Computed values

C10H12MoO2S4 in P-1; r²SCAN+rVV10 shifted to the HSE06 gap; refractive index at 589 nm (at 18° from c) 1.93; refractive index at 589 nm (at 16° from a) 2.27; refractive index at 589 nm (nearly perpendicular to the ac plane) 2.72
AtAuK2 in No. 11; r²SCAN+rVV10 shifted to the HSE06 gap; refractive index at 589 nm (at 3° from c) 2.27; refractive index at 589 nm (nearly perpendicular to the bc plane) 2.51; refractive index at 589 nm (along b) 3.51
Hf(SO4)2·4H2O in No. 70; r²SCAN+rVV10 shifted to the HSE06 gap; refractive index at 589 nm (along a) 1.63; refractive index at 589 nm (along b) 1.67; refractive index at 589 nm (along c) 1.68
Ca2MnO6W in No. 146; r²SCAN+U shifted to the HSE06 gap; refractive index at 589 nm (across c) 2.22; refractive index at 589 nm (along c) 2.19
SrV2O6 in C2/c; r²SCAN shifted to the HSE06 gap; refractive index at 589 nm (at 14° from c) 1.85; refractive index at 589 nm (at 33° from a) 1.89; refractive index at 589 nm (along b) 1.94
Cs2F7Tc in No. 15; r²SCAN shifted to the HSE06 gap; refractive index at 589 nm (at 3° from a) 1.58; refractive index at 589 nm (along b) 1.63; refractive index at 589 nm (nearly perpendicular to the ab plane) 1.63
Br5CsPbTl2 in No. 71; r²SCAN shifted to the HSE06 gap+SOC; refractive index at 589 nm (along a) 2.38; refractive index at 589 nm (along b) 2.25; refractive index at 589 nm (along c) 2.39
Zn2PtO4 in Imma; r²SCAN shifted to the HSE06 gap; refractive index at 589 nm (along a) 2.23; refractive index at 589 nm (along b) 2.37; refractive index at 589 nm (along c) 2.31
C6H6CeNO8S in No. 2; r²SCAN+rVV10 shifted to the HSE06 gap; refractive index at 589 nm (at 20° from a) 1.58; refractive index at 589 nm (at 7° from b) 1.75; refractive index at 589 nm (at 17° from c) 1.92
C10H8CdClN3S in No. 2; r²SCAN+rVV10 shifted to the HSE06 gap; refractive index at 589 nm (at 29° from a) 1.72; refractive index at 589 nm (at 19° from c) 1.98; refractive index at 589 nm (at 45° from b) 2.15
AtCl2Li3 in No. 44; r²SCAN shifted to the HSE06 gap; refractive index at 589 nm (along a) 1.80; refractive index at 589 nm (along b) 1.78; refractive index at 589 nm (along c) 1.80
Cs2UF6 in P-3m1; r²SCAN+U shifted to the HSE06 gap; refractive index at 589 nm (across c) 1.55; refractive index at 589 nm (along c) 1.52
K2Pt(NO2)4Br2 (potassium dibromotetranitroplatinate(IV)) in No. 14; r²SCAN shifted to the HSE06 gap; refractive index at 589 nm (along b) 1.96; refractive index at 589 nm (along c) 1.97; refractive index at 589 nm (perpendicular to the bc plane) 2.13 [observed: K2Pt(NO2)4Br2 (phase not stated): refractive index 1.906 (single crystal, greatest principal value, isomer with Br trans to NO2), refractive index 1.811 (single crystal, least principal value, isomer with Br trans to NO2)]
Ag3Bi2KRb2 in No. 166; r²SCAN+rVV10 shifted to the HSE06 gap; refractive index at 589 nm (across c) 4.08; refractive index at 589 nm (along c) 4.68
MoN4Sc3 in No. 13; r²SCAN shifted to the HSE06 gap; refractive index at 589 nm (along b) 4.42; refractive index at 589 nm (at 39° from a) 4.64; refractive index at 589 nm (at 20° from c) 6.54
DyP3Zn3 in No. 194; r²SCAN shifted to the HSE06 gap; refractive index at 589 nm (across c) 4.09; refractive index at 589 nm (along c) 4.13